DFT results

- CaF2 (space group Fm-3m), Pb on Ca's site: r2SCAN with HSE06 band edges (remark: a charge may not be stable; a further charge may be stable) lowest stable charge -4 e
- gamma-indium monoselenide, carbon interstitial (C$_\text{i}$): HSE06 (remark: a lower state may be missing; this method missed its lab check) lowest stable charge -1 e
- ordered Hf$_{0.5}$Zr$_{0.5}$O$_2$ (space group P-1), substitutional strontium on the hafnium site (Sr$_\text{Hf}$), ordered phase of the alloy: HSE06 (remark: a further charge may be stable) lowest stable charge -2 e
- MgZnSe2 (space group P-4m2), Ba on Zn's site, an ordered alloy: DD-RSH-CAM (remark: a further charge may be stable) lowest stable charge 0.00 e
- tetragonal ordered Ga$_{0.5}$Al$_{0.5}$Sb (space group P-4m2), substitutional carbon on the aluminum site (C$_\text{Al}$), ordered phase of the alloy: HSE06 (remark: a charge may not be stable; this method missed its lab check) lowest stable charge -1 e
- rhombohedral ordered PbZr$_{0.5}$Ti$_{0.5}$O$_3$ (space group R3m), substitutional platinum on the lead site (Pt$_\text{Pb}$), Wyckoff 3a site, 9-fold coordinated by O, mean neighbour distance 2.77 Å: HSE06 (remark: a further charge may be stable) lowest stable charge 0.00 e
- 2H-MoS2 (space group P63/mmc), Er on Mo's site: DD-RSH-CAM (remark: this method missed its lab check) lowest stable charge -2 e
- stibnite antimony sulfide (space group Pnma), substitutional sodium on the antimony site (Na$_\text{Sb}$), Wyckoff position 4c, coordinated by 6 S at an average distance of 2.84 Å: HSE06 (remark: a lower state may be missing) lowest stable charge -2 e